First-principles data

## t-hafnium oxide, interstitial Ni atom
r²SCAN results
remark: a lower state may be missing
local moment on the Ni atom (charge +2, in its PAW sphere): 1.51 μB
local moment on the Ni atom (charge +1, in its PAW sphere): 0.87 μB

## periclase (magnesium oxide), interstitial Ni atom
r²SCAN results
remark: a lower state may be missing
local moment on the Ni atom (charge +1, in its PAW sphere): 0.84 μB

## CaF2 [Fm-3m], interstitial Ni
r²SCAN results
remark: a lower state may be missing
local moment on the Ni atom (charge +2, in its PAW sphere): 1.73 μB
local moment on the Ni atom (charge +1, in its PAW sphere): 0.96 μB

## tetragonal zirconia, Ni substitutional on Zr
r²SCAN results
local moment on the Ni atom (charge +6, in its PAW sphere): 0.11 μB
local moment on the Ni atom (charge +5, in its PAW sphere): 0.02 μB
local moment on the Ni atom (charge -1, in its PAW sphere): 1.98 μB
local moment on the Ni atom (charge -2, in its PAW sphere): 1.69 μB
local moment on the Ni atom (charge -3, in its PAW sphere): 0.93 μB